Calculated properties

Hf6Ir5Rh [P-1, triclinic], V(Ir) (q = 0) defect (next to 8 Hf, 4 Ir and 2 Rh), 24-atom cell, from the pure elements; HSE (remark: doubtful: it includes the strain energy of another functional's geometry); energy of formation 2.8 eV
MgLa2Zn3In4 [P-4m2, tetragonal], V(In) (q = 0) defect (site 1 of 3), 30-atom cell, from the pure elements; HSE (remark: doubtful: it includes the strain energy of another functional's geometry); energy of formation 1.6 eV
ZrPt6Ag [P4/mmm], neutral Pt vacancy (next to 2 Ag, 8 Pt and 2 Zr), 32-atom cell, from the pure elements; LDA (remark: doubtful: it includes the strain energy of another functional's geometry); energy of formation 2.0 eV
In2AlAsSb2 [P3m1, trigonal], Al(Sb) (q = 0) defect (site 3 of 4), 36-atom cell, from the pure elements; GGA-PBEsol; energy of formation 2.1 eV
Hf3Zr2S9Se [P3m1, trigonal], V(Zr) (q = 0) defect (site 2 of 2), 45-atom cell, from the pure elements; SevenNet-l3i5 (machine-learned potential) (remark: doubtful: it includes the strain energy of another functional's geometry); energy of formation 6.6 eV
In3GaSe2S2 [Cm, monoclinic], V(In) (q = 0) defect (next to 1 Ga, 1 S and 2 Se), 24-atom cell, from the pure elements; LDA (remark: doubtful: it includes the strain energy of another functional's geometry); energy of formation 3.0 eV
SbVO4 [I41md, tetragonal], v(O) (q = 0) defect (next to 2 Sb and 1 V), 24-atom cell, from the pure elements; r²SCAN; energy of formation 3.9 eV
MgCd4Se2Te3 [Cm], neutral Te-on-Cd antisite (site 4 of 4), 30-atom cell, from the pure elements; HSE; energy of formation 2.7 eV